Calculated properties

rock-salt zirconium carbide in Fm-3m, #225, Nb(Zr) center, site fraction 1/16; HSE (remark: doubtful: it includes the strain energy of another functional's geometry); substitution energy: 0.35 eV
gamma-indium monoselenide in R3m, #160, Pt(In) center (site 2 of 2), site fraction 1/14; PET-OMat-S (machine-learned potential) (remark: doubtful: it includes the strain energy of another functional's geometry); substitution energy: 1.90 eV
K3PdH5 in P4/mbm, #127, Sr(K) center (10-fold site), site fraction 1/12; r2SCAN+D3(BJ)-ATM; substitution energy: 0.19 eV
YPt3Ga3 in R-3, #148, Gd(Y) center, site fraction 1/4; GGA-PBEsol; substitution energy: 0.16 eV